DFT results

HfZrO4 (Pc), W on Hf's site next to interstitial O, polar orthorhombic phase, Hf and Zr in alternate (001) planes, charge -2, spin 1, about C1 symmetry, nucleus: O with 3 Zr at 2.07 to 2.87 Å, 1 Hf at 2.08 Å and 2 O at 2.29 to 2.37 Å, part of the defect, 3.17 Å from the atom with the most spin / hybrid DFT (HSE06) / ¹⁷O principal hyperfine coupling constant (smallest in magnitude) 0.21 MHz / intermediate-magnitude principal value of the ¹⁷O hyperfine tensor -0.33 MHz / ¹⁷O A-tensor eigenvalue of largest magnitude 0.69 MHz / core correction A_1c to the ¹⁷O Fermi-contact hyperfine coupling 0.12 MHz